Relaxed structures from a DFT study of Li on C's site in C (Fd-3m)

They can include metastable forms and reference structures, such as a clean host or a free molecule. Learned potentials proposed many of the starting structures, and made any amorphous part.

A periodic cell (C215Li, charge -2, net moment 1 μB), relaxed in HSE06:
216
Lattice="0 0 10.6793 0 -10.6793 0 10.6793 0 0" pbc="T T T"
C 4.146 -6.777 0.343
C 2.123 -4.753 0.343
C 0.446 -10.231 0.447
C 4.006 -10.233 0.445
C 7.572 -10.24 0.446
C 9.347 -8.454 0.447
C 7.568 -6.675 0.444
C 5.784 -4.901 0.441
C 9.346 -4.893 0.445
C 3.998 -3.116 0.441
C 7.565 -3.114 0.444
C 2.224 -1.332 0.444
C 5.785 -1.334 0.444
C 9.338 -1.327 0.446
C 5.811 -8.478 0.451
C 2.234 -8.442 0.455
C 0.457 -6.665 0.455
C 0.421 -3.088 0.451
Li 3.026 -5.873 1.246
C 6.689 -9.358 1.332
C 10.226 -9.352 1.34
C 3.117 -9.339 1.338
C 4.917 -7.58 1.31
C 8.457 -7.564 1.336
C 6.674 -5.786 1.334
C 10.24 -5.782 1.338
C 1.319 -3.982 1.31
C 4.894 -4.006 1.338
C 8.455 -4.004 1.335
C 3.113 -2.226 1.334
C 6.679 -2.22 1.335
C 10.221 -2.21 1.332
C 1.335 -0.442 1.336
C 4.895 -0.445 1.335
C 8.453 -0.446 1.335
C 1.334 -7.565 1.367
C 2.225 -10.233 2.227
C 5.787 -10.236 2.225
C 9.34 -10.239 2.225
C 0.43 -8.469 2.224
C 7.567 -8.457 2.225
C 4.003 -8.448 2.223
C 5.784 -6.678 2.218
C 9.346 -6.674 2.227
C 0.451 -4.896 2.223
C 7.565 -4.896 2.224
C 2.221 -3.116 2.218
C 5.795 -3.105 2.219
C 9.343 -3.113 2.225
C 0.442 -1.332 2.225
C 4.004 -1.335 2.224
C 7.566 -1.333 2.224
C 4.097 -4.802 2.317
C 2.123 -6.777 2.366
C 1.333 -9.35 3.121
C 4.892 -9.342 3.112
C 8.454 -9.346 3.117
C 3.09 -7.58 3.137
C 6.674 -7.563 3.112
C 10.229 -7.566 3.121
C 1.319 -5.809 3.137
C 4.894 -5.782 3.114
C 8.455 -5.785 3.115
C 3.117 -4.006 3.114
C 6.676 -4.005 3.114
C 10.237 -4.007 3.112
C 1.336 -2.226 3.112
C 4.894 -2.224 3.114
C 8.453 -2.225 3.115
C 3.115 -0.445 3.115
C 6.674 -0.446 3.115
C 10.233 -0.446 3.117
C 0.444 -10.237 4.007
C 4.005 -10.236 4.007
C 7.563 -10.235 4.005
C 2.231 -8.478 4.031
C 5.783 -8.454 4.003
C 9.342 -8.456 4.007
C 0.421 -6.668 4.031
C 3.998 -6.678 4.004
C 7.565 -6.676 4.005
C 2.221 -4.901 4.004
C 5.795 -4.9 4.015
C 9.343 -4.895 4.007
C 0.446 -3.116 4.003
C 3.999 -3.105 4.015
C 7.564 -3.115 4.004
C 2.223 -1.334 4.005
C 5.784 -1.335 4.004
C 9.344 -1.336 4.005
C 3.112 -9.358 4.91
C 6.674 -9.344 4.894
C 10.234 -9.344 4.897
C 1.331 -7.568 4.905
C 4.892 -7.563 4.894
C 8.453 -7.566 4.897
C 3.113 -5.786 4.894
C 6.679 -5.785 4.9
C 10.221 -5.788 4.91
C 1.336 -4.007 4.894
C 4.894 -4.005 4.896
C 8.453 -4.004 4.894
C 3.114 -2.22 4.9
C 6.674 -2.226 4.894
C 10.234 -2.226 4.894
C 1.334 -0.446 4.897
C 4.895 -0.446 4.894
C 8.454 -0.445 4.895
C 2.226 -10.24 5.792
C 5.785 -10.235 5.784
C 9.344 -10.234 5.786
C 0.444 -8.455 5.791
C 4.005 -8.457 5.788
C 7.564 -8.455 5.784
C 2.224 -6.675 5.788
C 5.785 -6.676 5.785
C 9.338 -6.673 5.792
C 0.442 -4.895 5.788
C 4.004 -4.896 5.785
C 7.566 -4.896 5.786
C 2.223 -3.114 5.785
C 5.784 -3.115 5.784
C 9.344 -3.115 5.784
C 0.444 -1.335 5.784
C 4.004 -1.333 5.786
C 7.564 -1.335 5.784
C 1.335 -9.344 6.679
C 4.896 -9.346 6.674
C 8.455 -9.344 6.676
C 3.116 -7.564 6.677
C 6.677 -7.566 6.673
C 10.235 -7.564 6.679
C 1.335 -5.784 6.677
C 4.895 -5.785 6.675
C 8.453 -5.785 6.674
C 3.115 -4.004 6.675
C 6.674 -4.004 6.674
C 10.233 -4.003 6.674
C 1.334 -2.223 6.673
C 4.895 -2.225 6.674
C 8.454 -2.225 6.674
C 3.114 -0.446 6.674
C 6.675 -0.445 6.674
C 10.235 -0.444 6.676
C 0.446 -10.232 7.567
C 4.005 -10.239 7.56
C 7.565 -10.234 7.565
C 2.227 -8.454 7.568
C 5.787 -8.456 7.562
C 9.347 -8.453 7.567
C 0.446 -6.672 7.568
C 4.006 -6.674 7.566
C 7.572 -6.673 7.559
C 2.225 -4.893 7.566
C 5.787 -4.895 7.563
C 9.34 -4.894 7.56
C 0.444 -3.112 7.562
C 4.005 -3.113 7.563
C 7.563 -3.115 7.564
C 2.226 -1.327 7.559
C 5.785 -1.336 7.564
C 9.344 -1.334 7.565
C 3.12 -9.352 8.446
C 4.901 -7.566 8.449
C 6.689 -5.788 8.441
C 10.226 -5.779 8.446
C 1.333 -3.999 8.449
C 3.112 -2.21 8.441
C 6.677 -9.344 8.454
C 10.238 -9.341 8.458
C 1.342 -7.557 8.463
C 8.459 -7.564 8.455
C 3.117 -5.782 8.46
C 4.892 -4.007 8.457
C 8.454 -4.003 8.453
C 6.674 -2.226 8.454
C 10.234 -2.222 8.454
C 1.335 -0.441 8.455
C 4.896 -0.446 8.453
C 8.455 -0.444 8.455
C 2.227 -10.231 9.345
C 5.787 -10.237 9.343
C 9.347 -10.232 9.345
C 4.004 -8.469 9.329
C 7.57 -8.455 9.344
C 5.811 -6.668 9.321
C 9.347 -6.672 9.345
C 0.43 -4.896 9.329
C 7.567 -4.895 9.342
C 2.231 -3.088 9.321
C 5.783 -3.116 9.345
C 9.342 -3.112 9.343
C 0.444 -1.329 9.344
C 4.005 -1.332 9.342
C 7.564 -1.335 9.344
C 0.451 -8.448 9.35
C 2.234 -6.665 9.357
C 4.003 -4.896 9.351
C 1.342 -9.336 10.241
C 4.901 -9.35 10.233
C 8.459 -9.344 10.235
C 3.146 -7.565 10.233
C 6.684 -7.568 10.231
C 10.243 -7.557 10.241
C 1.334 -5.753 10.233
C 4.917 -5.809 10.219
C 8.457 -5.784 10.235
C 3.09 -3.982 10.219
C 6.674 -4.007 10.235
C 10.229 -3.999 10.233
C 1.331 -2.215 10.231
C 4.892 -2.226 10.235
C 8.453 -2.223 10.233
C 3.116 -0.442 10.235
C 6.677 -0.446 10.233
C 10.235 -0.441 10.235

A periodic cell (C215Li, charge -1, net moment 2 μB), relaxed in HSE06:
216
Lattice="0 0 10.6793 0 -10.6793 0 10.6793 0 0" pbc="T T T"
C 3.997 -10.233 0.443
C 7.563 -10.235 0.445
C 2.219 -8.459 0.448
C 9.34 -8.454 0.449
C 0.445 -6.676 0.445
C 7.565 -6.673 0.446
C 2.224 -4.893 0.446
C 5.785 -4.892 0.445
C 9.344 -4.895 0.446
C 0.443 -3.118 0.447
C 4.003 -3.113 0.445
C 7.562 -3.114 0.444
C 5.781 -1.332 0.441
C 9.339 -1.337 0.447
C 0.413 -10.23 0.477
C 5.797 -8.455 0.457
C 4.002 -6.659 0.46
C 2.225 -1.353 0.466
C 3.112 -9.344 1.335
C 6.68 -9.344 1.34
C 1.335 -7.565 1.336
C 4.895 -7.562 1.338
C 8.454 -7.563 1.336
C 3.115 -5.777 1.342
C 6.674 -5.784 1.334
C 10.234 -5.785 1.335
C 1.333 -4.006 1.337
C 4.895 -4.003 1.333
C 8.454 -4.005 1.335
C 3.111 -2.235 1.345
C 6.672 -2.224 1.332
C 10.233 -2.226 1.337
C 1.328 -0.448 1.345
C 4.891 -0.443 1.332
C 8.451 -0.446 1.336
C 10.217 -9.347 1.352
C 2.223 -10.235 2.227
C 5.785 -10.235 2.223
C 9.337 -10.234 2.233
C 0.441 -8.454 2.229
C 4.004 -8.454 2.225
C 7.567 -8.454 2.227
C 2.224 -6.673 2.227
C 5.786 -6.673 2.225
C 9.344 -6.674 2.225
C 0.444 -4.895 2.225
C 4.004 -4.891 2.227
C 7.564 -4.894 2.224
C 2.225 -3.12 2.23
C 5.784 -3.114 2.222
C 9.344 -3.115 2.225
C 0.442 -1.337 2.23
C 4.004 -1.337 2.225
C 7.563 -1.336 2.223
C 1.334 -9.344 3.117
C 4.896 -9.344 3.113
C 8.455 -9.345 3.115
C 3.115 -7.564 3.115
C 6.676 -7.563 3.113
C 10.234 -7.563 3.116
C 1.334 -5.783 3.115
C 4.896 -5.783 3.114
C 8.455 -5.784 3.115
C 3.115 -4.007 3.115
C 6.675 -4.005 3.113
C 10.234 -4.005 3.116
C 1.334 -2.226 3.118
C 4.896 -2.226 3.112
C 8.455 -2.225 3.115
C 3.115 -0.445 3.115
C 6.677 -0.446 3.111
C 10.233 -0.446 3.118
C 0.445 -10.235 4.006
C 4.007 -10.235 4.002
C 7.573 -10.234 3.997
C 2.226 -8.454 4.004
C 5.789 -8.454 4
C 9.342 -8.454 4.002
C 0.444 -6.673 4.004
C 4.006 -6.673 4.003
C 7.565 -6.674 4.004
C 2.226 -4.891 4.002
C 5.786 -4.895 4.004
C 9.345 -4.894 4.005
C 0.446 -3.114 4.007
C 4.005 -3.12 3.999
C 7.566 -3.115 4.004
C 2.226 -1.337 4.004
C 5.788 -1.337 3.999
C 9.346 -1.336 4.006
C 3.118 -9.344 4.894
C 6.692 -9.347 4.877
C 10.229 -9.344 4.889
C 1.335 -7.562 4.891
C 4.896 -7.565 4.893
C 8.456 -7.563 4.894
C 3.115 -5.777 4.887
C 6.675 -5.785 4.894
C 10.235 -5.784 4.895
C 1.336 -4.003 4.896
C 4.897 -4.006 4.892
C 8.456 -4.005 4.894
C 3.119 -2.235 4.884
C 6.677 -2.226 4.892
C 10.237 -2.224 4.897
C 1.339 -0.443 4.897
C 4.902 -0.448 4.884
C 8.458 -0.446 4.893
C 2.233 -10.233 5.786
C 5.817 -10.23 5.752
C 9.346 -10.235 5.784
C 0.433 -8.455 5.772
C 4.011 -8.459 5.781
C 7.569 -8.454 5.78
C 2.228 -6.659 5.769
C 5.785 -6.676 5.784
C 9.344 -6.673 5.784
C 0.445 -4.892 5.784
C 4.006 -4.893 5.783
C 7.565 -4.895 5.784
C 2.227 -3.113 5.785
C 5.787 -3.118 5.782
C 9.347 -3.114 5.785
C 4.006 -1.353 5.763
C 0.449 -1.332 5.788
C 7.57 -1.337 5.782
C 4.928 -9.364 6.641
C 1.333 -9.337 6.672
C 8.457 -9.344 6.674
C 3.11 -7.558 6.666
C 6.676 -7.565 6.674
C 10.231 -7.562 6.674
C 1.334 -5.78 6.674
C 4.894 -5.786 6.675
C 8.455 -5.783 6.674
C 3.116 -4.003 6.675
C 6.677 -4.006 6.673
C 10.236 -4.003 6.675
C 1.34 -2.218 6.679
C 4.9 -2.23 6.67
C 8.458 -2.226 6.673
C 3.141 -0.45 6.659
C 6.685 -0.448 6.667
C 10.238 -0.443 6.678
C 4.149 -10.331 7.42
C 2.121 -8.339 7.46
C 0.447 -10.233 7.573
C 7.568 -10.235 7.562
C 5.788 -8.459 7.559
C 9.344 -8.454 7.565
C 0.43 -6.659 7.568
C 4.004 -6.675 7.565
C 7.567 -6.673 7.563
C 2.225 -4.893 7.565
C 5.786 -4.893 7.563
C 9.343 -4.891 7.565
C 0.445 -3.113 7.566
C 4.006 -3.113 7.563
C 7.57 -3.12 7.564
C 5.807 -1.353 7.564
C 2.232 -1.323 7.571
C 9.344 -1.337 7.565
C 1.327 -7.558 8.45
C 4.911 -0.45 8.428
Li 3.115 -9.49 8.454
C 6.675 -9.344 8.451
C 10.234 -9.344 8.457
C 4.903 -7.558 8.459
C 8.455 -7.564 8.454
C 3.115 -5.785 8.454
C 6.682 -5.777 8.454
C 10.227 -5.777 8.455
C 1.335 -4.003 8.455
C 4.895 -4.003 8.453
C 8.455 -4.007 8.454
C 3.115 -2.218 8.454
C 6.685 -2.235 8.45
C 10.224 -2.235 8.458
C 1.319 -0.45 8.48
C 8.455 -0.445 8.454
C 5.783 -10.233 9.336
C 9.342 -10.235 9.346
C 0.442 -8.459 9.35
C 7.565 -8.454 9.343
C 2.226 -6.675 9.343
C 5.8 -6.659 9.341
C 9.343 -6.673 9.345
C 0.444 -4.893 9.345
C 4.005 -4.893 9.344
C 7.567 -4.891 9.344
C 2.224 -3.113 9.345
C 5.785 -3.113 9.342
C 9.339 -3.12 9.344
C 0.423 -1.353 9.345
C 3.998 -1.323 9.337
C 7.565 -1.337 9.343
C 4.109 -8.339 9.448
C 2.081 -10.331 9.488
C 4.897 -9.337 10.236
C 8.453 -9.344 10.235
C 3.12 -7.558 10.242
C 6.678 -7.562 10.235
C 10.233 -7.565 10.235
C 1.336 -5.786 10.234
C 4.896 -5.78 10.235
C 8.454 -5.783 10.235
C 3.114 -4.003 10.234
C 6.674 -4.003 10.234
C 10.233 -4.006 10.236
C 1.331 -2.23 10.239
C 4.89 -2.218 10.229
C 8.452 -2.226 10.235
C 3.089 -0.45 10.25
C 6.672 -0.443 10.23
C 10.224 -0.448 10.242
C 1.302 -9.364 10.268

A periodic cell (C215Li, net moment 3 μB), relaxed in HSE06:
216
Lattice="0 0 10.6793 0 -10.6793 0 10.6793 0 0" pbc="T T T"
C 4.001 -10.231 0.446
C 7.565 -10.234 0.445
C 2.226 -8.457 0.446
C 9.343 -8.454 0.446
C 0.446 -6.676 0.443
C 7.569 -6.672 0.447
C 2.224 -4.893 0.446
C 5.787 -4.89 0.447
C 9.345 -4.895 0.445
C 0.442 -3.118 0.446
C 4.004 -3.115 0.445
C 7.564 -3.114 0.444
C 5.783 -1.334 0.442
C 9.34 -1.337 0.446
C 0.424 -10.235 0.464
C 5.806 -8.45 0.466
C 4.007 -6.65 0.468
C 2.221 -1.353 0.462
C 3.114 -9.344 1.335
C 6.684 -9.344 1.343
C 10.225 -9.345 1.343
C 1.335 -7.565 1.334
C 4.898 -7.56 1.343
C 8.456 -7.563 1.336
C 3.115 -5.774 1.345
C 6.676 -5.783 1.336
C 10.235 -5.785 1.334
C 1.333 -4.006 1.335
C 4.896 -4.003 1.335
C 8.455 -4.005 1.334
C 3.114 -2.233 1.342
C 6.674 -2.224 1.333
C 10.233 -2.226 1.335
C 1.33 -0.448 1.34
C 4.893 -0.444 1.332
C 8.453 -0.446 1.335
C 2.223 -10.235 2.226
C 5.786 -10.234 2.225
C 9.34 -10.235 2.228
C 0.443 -8.455 2.226
C 4.005 -8.453 2.226
C 7.569 -8.454 2.229
C 2.224 -6.673 2.226
C 5.787 -6.672 2.229
C 9.345 -6.674 2.224
C 0.444 -4.896 2.224
C 4.005 -4.89 2.229
C 7.565 -4.894 2.225
C 2.224 -3.119 2.228
C 5.785 -3.114 2.223
C 9.344 -3.116 2.224
C 0.442 -1.337 2.227
C 4.004 -1.336 2.224
C 7.564 -1.336 2.223
C 1.334 -9.345 3.114
C 4.895 -9.345 3.114
C 8.455 -9.345 3.114
C 3.114 -7.564 3.115
C 6.676 -7.563 3.116
C 10.234 -7.564 3.114
C 1.334 -5.784 3.114
C 4.896 -5.783 3.116
C 8.455 -5.785 3.114
C 3.115 -4.005 3.114
C 6.675 -4.005 3.114
C 10.234 -4.005 3.114
C 1.333 -2.227 3.115
C 4.896 -2.227 3.111
C 8.455 -2.226 3.113
C 3.114 -0.446 3.113
C 6.676 -0.447 3.112
C 10.233 -0.446 3.115
C 0.443 -10.235 4.003
C 4.005 -10.236 4.001
C 7.569 -10.235 3.999
C 2.224 -8.454 4.003
C 5.786 -8.455 4.002
C 9.341 -8.455 4.001
C 0.443 -6.674 4.002
C 4.005 -6.674 4.004
C 7.565 -6.674 4.005
C 2.225 -4.892 4.001
C 5.786 -4.896 4.004
C 9.344 -4.895 4.004
C 0.444 -3.115 4.004
C 4.005 -3.12 3.999
C 7.565 -3.116 4.003
C 2.224 -1.337 4.002
C 5.787 -1.338 3.998
C 9.345 -1.336 4.004
C 3.115 -9.345 4.893
C 6.685 -9.345 4.883
C 10.227 -9.344 4.886
C 1.332 -7.563 4.89
C 4.894 -7.566 4.894
C 8.454 -7.564 4.893
C 3.114 -5.778 4.887
C 6.675 -5.786 4.894
C 10.234 -5.785 4.893
C 1.334 -4.005 4.893
C 4.896 -4.007 4.892
C 8.455 -4.006 4.893
C 3.115 -2.236 4.882
C 6.676 -2.227 4.892
C 10.235 -2.225 4.894
C 4.899 -0.45 4.884
C 1.335 -0.445 4.894
C 8.456 -0.447 4.892
C 2.226 -10.233 5.781
C 5.808 -10.238 5.76
C 9.344 -10.235 5.782
C 0.429 -8.456 5.768
C 4.001 -8.457 5.782
C 7.566 -8.455 5.782
C 2.225 -6.661 5.769
C 5.783 -6.676 5.785
C 9.342 -6.674 5.782
C 0.444 -4.893 5.782
C 4.005 -4.895 5.782
C 7.565 -4.896 5.783
C 2.224 -3.117 5.782
C 5.788 -3.12 5.78
C 9.345 -3.116 5.783
C 4.007 -1.36 5.759
C 0.446 -1.335 5.784
C 7.569 -1.339 5.78
C 4.909 -9.353 6.655
C 1.326 -9.335 6.666
C 8.455 -9.345 6.673
C 3.104 -7.559 6.668
C 6.674 -7.566 6.674
C 10.23 -7.563 6.672
C 1.332 -5.781 6.672
C 4.894 -5.786 6.675
C 8.454 -5.784 6.673
C 3.114 -4.006 6.673
C 6.676 -4.007 6.672
C 10.234 -4.005 6.673
C 1.335 -2.225 6.674
C 4.898 -2.235 6.668
C 8.456 -2.227 6.672
C 3.121 -0.463 6.654
C 6.683 -0.45 6.668
C 10.234 -0.445 6.674
C 4.15 -10.386 7.405
C 2.123 -8.36 7.469
C 0.442 -10.233 7.565
C 7.567 -10.236 7.562
C 5.787 -8.458 7.566
C 9.343 -8.454 7.563
C 0.429 -6.659 7.565
C 4.002 -6.673 7.566
C 7.566 -6.673 7.564
C 2.224 -4.894 7.563
C 5.786 -4.894 7.563
C 9.341 -4.892 7.564
C 0.443 -3.117 7.563
C 4.005 -3.118 7.562
C 7.569 -3.12 7.563
C 5.807 -1.358 7.559
C 2.226 -1.338 7.565
C 9.343 -1.337 7.563
C 1.326 -7.557 8.444
C 4.908 -0.46 8.443
Li 3.209 -9.384 8.49
C 6.676 -9.344 8.453
C 10.233 -9.345 8.454
C 8.455 -7.564 8.454
C 4.909 -7.547 8.461
C 3.114 -5.784 8.454
C 6.685 -5.775 8.454
C 10.227 -5.778 8.453
C 1.334 -4.006 8.453
C 4.895 -4.005 8.453
C 8.455 -4.005 8.453
C 3.114 -2.227 8.452
C 6.684 -2.235 8.452
C 10.225 -2.235 8.454
C 1.319 -0.457 8.461
C 8.454 -0.446 8.453
C 5.786 -10.231 9.339
C 9.342 -10.235 9.344
C 0.442 -8.456 9.342
C 7.567 -8.453 9.344
C 2.226 -6.673 9.341
C 5.807 -6.651 9.347
C 9.344 -6.673 9.344
C 0.443 -4.894 9.344
C 4.005 -4.892 9.344
C 7.569 -4.89 9.344
C 2.223 -3.117 9.344
C 5.786 -3.116 9.343
C 9.34 -3.119 9.344
C 0.424 -1.355 9.344
C 4.001 -1.337 9.339
C 7.565 -1.336 9.343
C 2.087 -10.357 9.466
C 4.149 -8.297 9.493
C 1.319 -9.352 10.246
C 4.908 -9.335 10.248
C 8.454 -9.344 10.234
C 6.683 -7.56 10.238
C 10.234 -7.565 10.233
C 1.335 -5.785 10.233
C 4.899 -5.775 10.238
C 8.456 -5.783 10.235
C 3.114 -4.004 10.234
C 6.676 -4.003 10.235
C 10.233 -4.006 10.234
C 1.331 -2.232 10.236
C 4.893 -2.224 10.232
C 8.453 -2.226 10.234
C 3.104 -0.454 10.242
C 6.673 -0.444 10.232
C 10.226 -0.449 10.237
C 3.121 -7.545 10.251

A periodic cell (C215Li, charge +1, net moment 2 μB), relaxed in HSE06:
216
Lattice="0 0 10.6793 0 -10.6793 0 10.6793 0 0" pbc="T T T"
C 4.138 -6.808 0.244
C 0.442 -10.237 0.444
C 4.004 -10.236 0.44
C 7.568 -10.238 0.441
C 2.224 -8.458 0.444
C 5.803 -8.473 0.428
C 9.34 -8.457 0.443
C 0.436 -6.678 0.448
C 7.566 -6.674 0.44
C 5.788 -4.894 0.444
C 9.343 -4.895 0.445
C 2.172 -4.842 0.392
C 0.443 -3.113 0.445
C 4.008 -3.106 0.448
C 7.568 -3.112 0.444
C 2.225 -1.334 0.445
C 5.787 -1.331 0.443
C 9.346 -1.336 0.444
C 10.22 -9.357 1.333
C 3.109 -9.347 1.329
C 6.68 -9.35 1.331
C 1.301 -7.584 1.336
C 4.903 -7.573 1.311
C 8.452 -7.565 1.333
C 6.677 -5.779 1.329
C 10.23 -5.786 1.336
C 1.348 -4.018 1.347
C 4.915 -3.971 1.336
C 8.456 -4.002 1.334
C 3.116 -2.22 1.336
C 6.687 -2.21 1.333
C 10.235 -2.225 1.337
C 1.332 -0.446 1.334
C 4.895 -0.442 1.333
C 8.456 -0.446 1.334
Li 3.474 -6.144 1.694
C 2.22 -10.236 2.224
C 5.783 -10.231 2.221
C 9.337 -10.239 2.225
C 0.412 -8.482 2.229
C 3.992 -8.455 2.212
C 7.561 -8.453 2.221
C 5.785 -6.662 2.212
C 9.338 -6.675 2.225
C 0.436 -4.898 2.228
C 7.566 -4.89 2.224
C 2.228 -3.106 2.228
C 5.812 -3.082 2.229
C 9.344 -3.113 2.226
C 0.443 -1.334 2.226
C 4.005 -1.328 2.225
C 7.569 -1.327 2.225
C 2.024 -6.808 2.358
C 4.138 -4.694 2.358
C 1.324 -9.354 3.117
C 4.89 -9.339 3.11
C 8.449 -9.345 3.114
C 3.091 -7.573 3.123
C 6.669 -7.56 3.11
C 10.218 -7.57 3.12
C 1.301 -5.786 3.135
C 4.903 -5.761 3.123
C 8.452 -5.782 3.115
C 3.116 -3.971 3.135
C 6.684 -3.994 3.117
C 10.231 -4.003 3.116
C 1.333 -2.222 3.116
C 4.9 -2.209 3.12
C 8.456 -2.221 3.116
C 3.113 -0.442 3.115
C 6.675 -0.439 3.114
C 10.23 -0.447 3.116
C 0.438 -10.239 4.008
C 4.001 -10.231 4.003
C 7.562 -10.231 4.004
C 2.208 -8.473 4.023
C 9.334 -8.457 4.007
C 5.779 -8.449 3.999
C 0.412 -6.679 4.032
C 3.992 -6.662 4.005
C 7.561 -6.671 4.003
C 2.224 -4.894 4.008
C 5.803 -4.878 4.023
C 9.34 -4.893 4.007
C 0.444 -3.114 4.005
C 4.009 -3.082 4.032
C 7.57 -3.108 4.008
C 2.223 -1.331 4.007
C 5.787 -1.325 4.007
C 9.344 -1.334 4.006
C 3.111 -9.35 4.9
C 6.671 -9.341 4.891
C 10.229 -9.346 4.896
C 1.324 -7.567 4.904
C 4.89 -7.56 4.889
C 8.449 -7.564 4.895
C 3.109 -5.779 4.897
C 6.68 -5.781 4.9
C 10.22 -5.783 4.907
C 1.333 -4.003 4.896
C 4.897 -3.994 4.904
C 8.455 -4.001 4.897
C 3.113 -2.21 4.907
C 6.676 -2.22 4.896
C 10.234 -2.224 4.896
C 1.331 -0.446 4.897
C 4.894 -0.439 4.895
C 8.453 -0.443 4.895
C 2.221 -10.238 5.788
C 5.784 -10.231 5.782
C 9.342 -10.235 5.785
C 0.438 -8.458 5.79
C 4.001 -8.453 5.781
C 7.562 -8.454 5.782
C 2.22 -6.674 5.786
C 5.783 -6.671 5.781
C 9.337 -6.675 5.789
C 0.442 -4.894 5.788
C 4.004 -4.89 5.786
C 7.568 -4.891 5.788
C 2.224 -3.112 5.788
C 5.788 -3.108 5.79
C 9.345 -3.113 5.787
C 0.444 -1.336 5.787
C 4.005 -1.327 5.789
C 7.565 -1.332 5.785
C 1.331 -9.347 6.675
C 4.894 -9.345 6.669
C 8.453 -9.345 6.673
C 3.113 -7.565 6.672
C 6.675 -7.564 6.669
C 10.23 -7.566 6.676
C 1.332 -5.784 6.676
C 4.895 -5.782 6.672
C 8.456 -5.784 6.676
C 3.114 -4.002 6.676
C 6.677 -4.001 6.675
C 10.235 -4.004 6.677
C 1.334 -2.225 6.677
C 4.896 -2.221 6.676
C 8.455 -2.224 6.675
C 3.114 -0.446 6.676
C 6.675 -0.443 6.673
C 10.233 -0.446 6.675
C 0.444 -10.236 7.565
C 4.005 -10.239 7.557
C 7.565 -10.235 7.562
C 2.223 -8.457 7.56
C 5.787 -8.457 7.554
C 9.344 -8.456 7.564
C 0.443 -6.676 7.564
C 4.005 -6.675 7.558
C 7.569 -6.675 7.557
C 2.225 -4.895 7.563
C 5.787 -4.893 7.56
C 9.346 -4.894 7.566
C 0.445 -3.115 7.566
C 4.006 -3.113 7.564
C 7.567 -3.113 7.565
C 2.224 -1.336 7.566
C 5.786 -1.334 7.564
C 9.345 -1.335 7.565
C 3.113 -9.357 8.44
C 6.676 -9.346 8.449
C 4.9 -7.57 8.438
C 3.116 -5.786 8.45
C 6.687 -5.783 8.44
C 10.234 -9.346 8.454
C 1.333 -7.566 8.451
C 8.456 -7.566 8.45
C 10.235 -5.787 8.455
C 1.337 -4.007 8.457
C 4.896 -4.003 8.451
C 8.457 -4.004 8.455
C 3.117 -2.225 8.455
C 6.676 -2.224 8.454
C 10.236 -2.226 8.456
C 1.334 -0.448 8.455
C 4.896 -0.447 8.45
C 8.455 -0.446 8.453
C 2.224 -10.237 9.341
C 5.788 -10.239 9.338
C 9.345 -10.236 9.343
C 0.444 -8.455 9.343
C 4.009 -8.482 9.311
C 7.57 -8.458 9.338
C 2.228 -6.678 9.335
C 5.812 -6.679 9.311
C 9.344 -6.676 9.343
C 0.443 -4.895 9.342
C 4.008 -4.898 9.335
C 7.568 -4.894 9.341
C 2.225 -3.113 9.342
C 5.785 -3.114 9.343
C 9.346 -3.115 9.344
C 0.445 -1.337 9.344
C 4.006 -1.334 9.343
C 7.567 -1.336 9.343
C 4.897 -9.354 10.223
C 1.333 -9.346 10.232
C 8.455 -9.347 10.231
C 3.116 -7.584 10.2
C 6.684 -7.567 10.223
C 10.231 -7.566 10.233
C 1.348 -5.796 10.248
C 4.915 -5.786 10.2
C 8.456 -5.784 10.232
C 3.127 -4.018 10.248
C 6.676 -4.003 10.232
C 10.237 -4.007 10.237
C 1.337 -2.227 10.237
C 4.896 -2.222 10.233
C 8.457 -2.225 10.233
C 3.114 -0.446 10.232
C 6.677 -0.446 10.231
C 10.235 -0.448 10.233
